Computed values

We ran r2SCAN+rVV10 on tetragonal Zr<sub>2</sub>GeAsTe<sub>2</sub> (P-4m2) and found that its DOS(E<sub>F</sub>) (with SOC) is 0.25 per eV per atom.

When a self-localized electron in cubic barium lanthanum oxide (BaLa<sub>2</sub>O<sub>4</sub>) (Fd-3m) is calculated with DFT (r2SCAN) (remark: no self-trapped carrier was found), the self-trapping energy E<sub>ST</sub> is 0.00 eV.

We ran DFT (r2SCAN) on the (100) triclinic Ca<sub>5</sub>Ge<sub>3</sub>O<sub>11</sub> surface (P-1) (outermost layer 2 O, subsurface Ca (out of CaGe), Ge (out of CaGe) and 2 O, from the bulk band edges) and found that its CBM depth below vacuum is 2.13 eV.

When the (010) surface of Na3(HSO4)(SO4) (P21/c) (ending in half a plane of Na over O, from the bulk band edges) is calculated with hybrid DFT (HSE06), the CBM depth below vacuum is 0.00 eV.